GLLB-SC gives W$_2$Mo$_2$S$_5$Se$_3$ (Pm) (+2.4% uniaxial strain along [100]) a direction-averaged hole mass m$_h$ (harmonic mean) of 0.767 m_0. PBE gives Al$_3$B$_2$P$_2$As$_3$ (R3m) (-2% biaxial strain in the (11-20) plane) a direction-averaged hole mass m$_h$ (harmonic mean) of 0.312 m_0, an E(ε) − E(0) of 9.862 meV atom⁻¹ and a mean in-plane normal stress in the tension-positive convention of -4.290 GPa. PBE predicts that α-Rh$_2$O$_3$ (+1.6% biaxial strain in the (0001) plane, other dimensions held) has a direction-averaged hole mass m$_h$ (harmonic mean) of 2.084 m_0, an E(ε) − E(0) of 8.635 meV atom⁻¹ and a mean in-plane normal stress in the tension-positive convention of 7.689 GPa. PBEsol gives Cd2ZnF6 (P-3m1) (remark: doubtful) a direction-averaged hole mass m$_h$ (harmonic mean) of 3.697 m_0. PBEsol gives Ba$_3$Si$_6$N$_2$O$_{12}$ (P-3) a direction-averaged hole mass m$_h$ (harmonic mean) of 1.827 m_0. PBE predicts that KLaTi$_2$O$_6$ (P4/mmm) (-2.4% biaxial strain in the (001) plane) (remark: doubtful) has a direction-averaged hole mass m$_h$ (harmonic mean) of 1.148 m_0. PBEsol predicts that SrSnTi$_2$O$_6$ (P4/mmm) (at 4 GPa) (remark: doubtful) has a direction-averaged hole mass m$_h$ (harmonic mean) of 0.785 m_0. TPSS gives MgScGaO$_4$ (R3m) (remark: doubtful) a direction-averaged hole mass m$_h$ (harmonic mean) of 1.462 m_0. PBEsol gives Cd$_3$MnTe$_4$ (Pmm2) (+3% biaxial strain in the (001) plane) a direction-averaged hole mass m$_h$ (harmonic mean) of 0.261 m_0, a largest single-site spin moment (m$_{max}$) of 4.128 μB, an E(ε) − E(0) of 6.804 meV atom⁻¹ and a mean in-plane normal stress in the tension-positive convention of 1.089 GPa. r2SCAN gives Lu$_4$Ti$_3$O$_{12}$ (R-3) (-3% biaxial strain in the (0001) plane, other dimensions held) (remark: doubtful) a direction-averaged hole mass m$_h$ (harmonic mean) of 1.700 m_0. rev-vdW-DF2 gives Al$_2$B$_4$N$_3$P$_3$ (Amm2) a direction-averaged hole mass m$_h$ (harmonic mean) of 0.602 m_0. LAK predicts that CdSiMoO$_6$ (P312) (remark: doubtful) has a direction-averaged hole mass m$_h$ (harmonic mean) of 1.317 m_0.